Calculated properties

compound & symmetry & system & method & remark & result \\
\hline
tetragonal Ba2CuPuO6 & I4/m, no. 87 & - & r2SCAN+U & - & unsigned on-site spin magnetic moment (Cu, w/ SOC) 0.60 Bohr magnetons; unsigned on-site spin magnetic moment (Pu, w/ SOC) 0.25 Bohr magnetons \\
GaAl4Sb5 & Imm2 & - & HSE06 + spin-orbit coupling & - & undoped a-axis Seebeck coefficient at 600 K -442 μV K⁻¹; intrinsic Sbb(600 K) 71 μV K⁻¹; intrinsic Sbb(900 K) 13 μV K⁻¹; intrinsic Seebeck coefficient along the c axis at 600 K -186 μV K⁻¹ \\
trigonal Sr3Cr2NbO9 & P-3m1, no. 164 & - & r2SCAN+U shifted to the HSE06 gap & - & refractive index for 589 nm light polarised normal to the c axis 1.73; c-axis refractive index at 589 nm 1.90 \\
orthorhombic Ba5Pt & Pmma, no. 51 & - & DFT-r2SCAN & - & platinum electric field gradient (Vzz) 12.8 ×10²¹ V/m²; EFG asymmetry parameter η at the Pt site 0.44 \\
BiOTeSe2 & P4/nmm & - & DFT-r2SCAN & - & T_lum (film thickness 10 nm) 35 % \\
triclinic RbAg2CeCl8 & P-1, no. 2 & - & r2SCAN+rVV10 shifted to the HSE06 gap & - & long-wavelength limit of the optical refractive index n∞ 3.74 \\
Ce2AuSi3 & P-6m2 & - & DFT-r2SCAN & - & gold electric field gradient (Vzz) 32.2 ×10²¹ V/m²; EFG asymmetry parameter η at the Au site 0.00; magnitude of CQ(Au) 426 MHz; highest ν_NQR(Au) 213 MHz \\
triclinic SrY2Si3O10 & P-1, no. 2 & neutral Y vacancy, under Y-rich conditions, 2i site with fractional coordinates 0.36, 0.75, 0.99 & DFT-r2SCAN & - & energy of formation 15.12 eV \\
triclinic barium zinc pyrophosphate (BaZnP2O7) & P-1, no. 2 & free holes & HSE06 + spin-orbit coupling & The holes are so heavy that they may hop rather than move in bands, which the calculation assumes & maximum PF/τ at 300 K 5.5 ×10¹⁰ W/(m K² s); maximum PF/τ at 600 K 7.1 ×10¹⁰ W/(m K² s); maximum PF/τ at 900 K 9.3 ×10¹⁰ W/(m K² s) \\
FeNi & Pmma & - & r2SCAN + spin-orbit coupling & - & Fe orbital moment for magnetization along the c axis 0.059 Bohr magnetons; orbital moment of Fe for a-axis magnetisation 0.056 Bohr magnetons \\
monoclinic Ba6Ge2N & P2_1/c, no. 14 & - & DFT-r2SCAN & - & calculated direct band gap 0.74 eV \\
rhombohedral HfP2Se6 & R3, no. 146 & - & r2SCAN+rVV10 & - & Hf c-axis RMS displacement at 298 K 0.124 Å; rms vibrational amplitude of hafnium in a direction perpendicular to c at 298 K 0.096 Å; P c-axis RMS displacement at 298 K 0.109 Å; rms vibrational amplitude of phosphorus in a direction perpendicular to c at 298 K 0.099 Å; Se c-axis RMS displacement at 298 K 0.127 Å; rms vibrational amplitude of selenium in a direction perpendicular to c at 298 K 0.116 Å \\
PbCo(PO4)2 & C2/m & - & r2SCAN+U shifted to the HSE06 gap & - & long-wavelength limit of the optical refractive index n∞ 1.95; clamped-ion dielectric permittivity ε(∞) 3.82; n(589 nm) 2.12; optical anisotropy Δn in the long-wavelength limit 0.145; birefringence at 589 nm 0.277; threshold energy for direct absorption of 1 per micrometer 2.33 eV \\
triclinic BaIrGa3 & P-1, no. 2 & recoil-free γ-ray resonance absorption by iridium-193 & DFT-r2SCAN & - & QS(Ir) 2.53 mm/s; iridium electric field gradient (Vzz) 16.2 ×10²¹ V/m²; EFG asymmetry parameter η at the Ir site 0.29 \\
orthorhombic BaCaMgBi2 & Cmc2_1, no. 36 & free holes & r2SCAN + spin-orbit coupling & The undoped crystal's own electrons and holes change the coefficient by 10 μV/K or more up to 10¹⁸ per cm³ at 300 K, up to 10¹⁹ at 600 K and up to 10²⁰ at 900 K, and the second set's often at heavier doping and lower temperature too. Those values, of which some even have their sign reversed, hang on the gap, and on giving electrons and holes the same relaxation time. r2SCAN usually makes a gap too narrow. HSE06 gives these bands a gap of 0.11 eV & Seebeck coefficient (1e+18 cm⁻³ doping, 600 K) 16 μV K⁻¹ \\
triclinic C9H4OF4 & P1, no. 1 & - & r2SCAN+rVV10 & - & average H Bader charge 0.09 e \\